Q: What does r2SCAN give for CoMnZrP2 in I-4m2, #119?
A: The C11 is 395 GPa, the C12 is 127 GPa, the C13 is 135 GPa, the C33 is 335 GPa, the C44 is 113 GPa and the C66 is 146 GPa.

Task: estimate the r2SCAN result for CoRh2Pt9 in P4/mmm.
Answer: C11 349 GPa, C12 215 GPa, C13 210 GPa, C33 341 GPa, C44 103 GPa and C66 106 GPa

Q: What does r2SCAN give for ZrInCuS3 in P21/m, #11?
A: The C11 is 42.7 GPa, the C12 is 18.0 GPa, the C13 is 34.2 GPa, the C22 is 109 GPa, the C23 is 28.0 GPa and the C33 is 77.5 GPa.

Q: What does r2SCAN+rVV10 give for ZnK4As2 in R-3m, #166?
A: The C11 is 32.0 GPa, the C12 is 10.7 GPa, the C13 is 7.8 GPa, the C33 is 44.2 GPa, the C44 is 4.2 GPa and the C14 is -0.2 GPa.

Task: estimate the r2SCAN result for Ru2Ba5O10 in C2221, #20.
Answer: C44 33.8 GPa, C55 38.2 GPa and C66 32.4 GPa

Task: estimate the r2SCAN result for AuCu2Pd9 in P4/mmm, #123.
Answer: C11 214 GPa, C12 156 GPa, C13 159 GPa, C33 213 GPa, C44 74.0 GPa and C66 72.3 GPa

Task: estimate the r2SCAN result for Ti2Mn2CoS8 in C2/m, #12.
Answer: C11 91.8 GPa, C12 34.8 GPa, C13 33.2 GPa, C22 142 GPa, C23 40.5 GPa and C33 123 GPa

Q: What does r2SCAN+rVV10 give for C4H12Si in Pnma?
A: The C44 is 4.5 GPa, the C55 is 3.4 GPa and the C66 is 4.4 GPa.